Simulation summary

the gas-phase ligand exchange Ir(acac)3 + AlH3 → IrH(acac)2 + AlH2(acac) (acac: acetylacetonate) was studied in ωB97X-D3(BJ), where its reacting Ir-O bond length in reactant 1 equals 2.01 Å, its Mayer bond order of the reacting Ir-O bond in the first reactant equals 1.12, its Ir partial charge in the first reactant (Hirshfeld scheme) equals 0.36 e, its length of the reacting Al–H bond in the second reactant equals 1.59 Å, its Mayer's bond order for the reacting aluminum-hydrogen bond in the second-listed reactant equals 0.95 and its Hirshfeld charge on Al in the second reactant equals 0.49 e. The recoil ejection of SiF from the surface of α-cristobalite SiO2(101) with 4.9 × 10¹⁴ F atoms/cm² (kick 25° from the outward normal at a random open azimuth to the group SiF as a whole, which has 3 Si-O bonds to the surface and whose Si lies 1.45 Å below the highest atom, 1.63 nm² cell at 0 K) was studied in DFT-r2SCAN, where its ⟨d(Si-O)⟩ to the surface before the kick equals 1.61 Å, its intragroup Si-F bond length before the kick equals 1.57 Å, its total Bader charge of the group before recoil equals 2.41 e, its q(Si) of the kicked atom (Bader partitioning, before recoil) equals 3.24 e and its mean Bader charge on the bonded O neighbors before the kick equals -1.62 e. Within LAK ΔSCF on r2SCAN geometries, a metal with a share of the trapped electrons at interstitial H (charge -1; with two electrons trapped on metals) in amorphous In-Zn oxide (In:Zn = 1:5) (remark: not checked against measurements; a learned potential made the glass; most sites may ionize in a larger cell; some sites include a lasting rearrangement of the glass; most sites are probably less stable than at charge +1) is found to have a 1σ spread of the Zn 2p core-level binding-energy shift over 30 sites where that atom is Zn of 0.31 eV. Within r2SCAN+rVV10, a single Ta atom adsorbed on clean GaN(10-10) is found to have a shortest distance to an N atom at the transition state of the lowest-barrier hop of 1.79 Å, a transition-state height above the clean surface's topmost atom, for the lowest-barrier hop of 1.61 Å, a Bader charge at the transition state of the lowest-barrier hop of 0.93 e and an absolute Hirshfeld spin moment of the adatom at the saddle point of the easiest hop of 2.15 Bohr magnetons. Dissolved Mn in ZrC in Fm-3m (rich limits set by the pure elements or spontaneous vacancies, ignoring other compounds) was studied in DFT-r2SCAN (remark: not checked against measurements), where its equilibrium interstitial diffusion activation energy Q in the Zr-rich limit, measured from its lowest-energy site equals 4.22 eV and its equilibrium interstitial diffusion activation energy Q in the C-rich limit, measured from its lowest-energy site equals 5.36 eV. Within DFT-HSE06, O on As's site next to Si on As's site in zinc-blende GaAs in F-43m (charge -1, spin 1/2, about C1 symmetry, nucleus: Ga with 3 As at 2.46 to 2.47 Å, with the most spin) (remark: this charge is never the stable one) is found to have a site spin magnetisation (Voronoi-cell integration) of 0.400 electrons, a site-projected net spin of s character (PAW sphere) of 0.116 electrons, a p-projected spin magnetization within the atom's PAW sphere of 0.191 electrons and an atomic d spin population ρd (PAW sphere) of -0.002 electrons. A Hf atom (bonded to 7 O at 2.03 to 2.30 Å; bonded to the added O; 3.2 Å into the amorphous HfO2 from the interface) at interstitial O (charge -2; 2.7 Å into the amorphous HfO2 from the interface) in a stack of amorphous In3GaZn2O8 capped with amorphous HfO2 was studied in r2SCAN ΔSCF on HSE06 geometries (remark: atoms' shifts narrowly missed their lab check; one small model of the interface; includes a wider rearrangement of the stack; atoms move off their sites; the frozen core made Hf's shifts 21% too large in test molecules), where its EB − ⟨EB⟩ for Hf 4f (average taken inside the amorphous HfO2 without the defect) equals -0.21 eV. SiH3N(CH3)2* → N(CH3)2* + SiH3* over RhSi(011) in the MnP structure type (b < a < c), Si-terminated, carrying 12.6 Si/nm² (1.58 nm² cell) was studied in RPBE//rev-vdW-DF2 (remark: the surface itself rearranges; the search may have missed a lower arrangement of the layer; DFT didn't follow the whole path; it binds differently on the clean surface), where its change in transition-state energy from the clean surface, with both energies relative to the gas equals 0.67 eV. The band of the rock of NH2 bonded to Hf and Si (one mode per cell) at the reacting site after the step N-HfCl3* + NH3 → N-HfCl2(NH2)* + HCl (earlier: HfCl4 binds at N-H and loses Cl as HCl) on β-Si3N4(0001) with 6.0 NH2 and 6.0 NH per nm² (1.5 nm² cell) was studied in r2SCAN+rVV10 (remark: the product may have lower forms; less sure, as it couples to atoms that were held), where its contribution of the assigned motion to the band equals 25 %. Within binary-encounter-Bethe (BEB) theory on G0W0 levels//ωB97X-D3(BJ), gaseous NbO(OH)2 (name: dihydroxooxoniobium) (remark: not checked against measurements) is found to have a total electron ionization (EI) cross-section maximum of 10.6 Å² and an electron energy at which the ionization cross section peaks of 86 eV. Within r2SCAN on PBEsol geometries, amorphous W36Si24C40 (a-W36Si24C40) (melt-quenched) (remark: some light atoms bonded to each other; a learned potential made the glass) is found to have a DOS at EF of 0.31 states/(eV atom). Within r2SCAN+rVV10//rev-vdW-DF2, adsorbed Si2H6 → adsorbed SiH3SiH2 + adsorbed H on Ru(10-15) bearing 2.4 Me-amd ligands per nm² (1.69 nm² cell, Me-amd: N,N'-dimethylacetamidinate) (remark: the same calculation in rev-vdW-DF2 missed its lab check on clean surfaces' barriers; any barrier to entering the layer is left out) is found to have an energy of the activated complex relative to the reactant in the gas phase of -4.63 eV.